{"compound": "Hf2TiSi2", "space_group": "P4/mbm", "method": "r2SCAN", "D_calc [g cm⁻³]": 8.92, "decomposition energy (negative if stable) [meV atom⁻¹]": 29, "cohesive energy [eV atom⁻¹]": 6.19, "density of states at the Fermi level [per eV per atom]": 0.37}
{"compound": "Mo₄Sm₂BaO₁₆", "space_group": "C2/c, no. 15", "method": "r2SCAN", "modulus of rigidity [GPa]": 29, "Young modulus [GPa]": 74}
{"compound": "ordered ZnSnAs₁.₅P₀.₅", "space_group": "C2, no. 5", "method": "HSE06", "computed min. direct gap [eV]": 0.91}
{"compound": "CdIn3AsTe4", "space_group": "P1", "system": "start: r²SCAN", "method": "GW (G0W0@r²SCAN)", "computed bandgap [eV]": 1.53}
{"compound": "Zr₂ScSi₂", "space_group": "P4/mbm, no. 127", "system": "(1 1 0) surface plane", "method": "r²SCAN+rVV10", "WF [eV]": 3.14}
{"compound": "In₂TeSe₂", "space_group": "I4₁md, no. 109", "method": "DD-RSH-CAM with spin-orbit coupling", "computed bandgap [eV]": 2.65}
{"compound": "GaAs", "system": "Ga vacancy (V_{Ga})", "method": "the study of a defect in DD-RSH-CAM (with r²SCAN's lattice and size correction)", "donor level below the CBM (DD-RSH-CAM) [eV]": 0.93, "DD-RSH-CAM acceptor transition level of the defect relative to the valence band maximum [eV]": 0.60, "DD-RSH-CAM depth of the defect's deepest level from the nearer band edge [eV]": 0.67}
{"compound": "In₄Cu₃Sr₈N₅", "space_group": "Immm, no. 71", "method": "r2SCAN", "formation energy [eV atom⁻¹]": -0.63}
{"compound": "MgTiN2", "space_group": "R-3m", "method": "HSE06 with spin-orbit coupling where it matters, at 300 K", "HSE06 density-of-states hole mass mdh [mₑ]": 0.77}
{"compound": "FeSi-type OsSi", "method": "r²SCAN+rVV10", "formation energy [eV atom⁻¹]": -0.37, "experimental value": "formation enthalpy = -65.2 kJ/mol, or -0.338 eV/atom (298 K)"}
{"compound": "α-Nb₂C", "space_group": "Pnma, no. 62", "system": "temperature: 1600", "method": "PET-MAD", "thermal expansion anisotropy (α_max − α_min along the cell axes) from 300 K to 1600 K in MD with a universal potential [ppm/K]": 3.8}
{"compound": "ZnMg₂N₂", "space_group": "I4/mmm, no. 139", "method": "r2SCAN", "modulus of rigidity [GPa]": 63, "Young modulus [GPa]": 162}